With PET-MAD-S 1.6 (machine-learned potential), we obtain for WMn2Sn [Fm-3m] (+1.2% biaxial strain in the (001) plane) an energy relative to the unstrained cell of 4.186 meV/atom and a mean in-plane stress, positive in tension of 4.205 GPa.